Simulation summary

Within PBEsol, GdRbTe₂ [#166] is found to have an energy of formation of -1.39 eV/atom.

C₄N₄O₄Sn [#14] was studied in rVV10, where its volume equals 14.6 Å³/atom.

Within MN15-L, TeF₆ [#229] (pressure: 6 GPa) (remark: doubtful) is found to have a hole mass (harmonic mean over directions) of 4.428 m_e.

CdAuKTe₂ [#13] was studied in PBEsol, where its transverse speed of sound in a polycrystal equals 0.840 km/s and its elastic Debye temperature equals 87.58 K.